Computed values

BiAsS (Pnma, No. 62) was studied in r²SCAN, where its volume equals 25.6 Å³/atom.
Within MACE-MPA-0 (machine-learned potential), the Ba-Co compound Ba₄Co (Pm3̄m, No. 221) is found to have a lowest optical phonon at the zone centre (negative if imaginary) of 21.47 cm⁻¹.
the Rh-Pd-Bi compound RhPdBi (P4/nmm, No. 129) was studied in HISS, where its lowest optical phonon at the zone centre (negative if imaginary) equals 54.61 cm⁻¹.
HfTi₂PdNi₃P₄ (Pm, No. 6) was studied in r²SCAN, where its volume equals 14.2 Å³/atom.
the Pt-Cu compound Pt₄Cu₃ (R3, No. 146) (-1% axial strain in the [11̄00] direction) was studied in WC, where its density of states within about 0.2 eV of the Fermi level equals 0.815 states/eV per atom.
the Cr-Rh compound CrRh₅ (P4/mmm, No. 123) was studied in LDA, where its density of states within about 0.2 eV of the Fermi level equals 1.168 states/eV per atom.
Within WC, Sr₂CrTaO₆ (strontium chromium tantalum oxide) (P4/mbm, No. 127) (moments aligned ferromagnetically) is found to have a net magnetic moment of 0.30 μB/atom.
Within PET-OMAD-S (machine-learned potential), Cu₆TiWSe₈ (copper titanium tungsten selenide) (F4̄3m, No. 216) is found to have a shear modulus (Hill average) of 13.75 GPa, a Young's modulus (Hill average) of 38.13 GPa, an elastic constant C11 of 68.50 GPa, an elastic constant C12 of 49.57 GPa, an elastic constant C44 of 17.66 GPa and a Poisson's ratio (Hill average) of 0.386.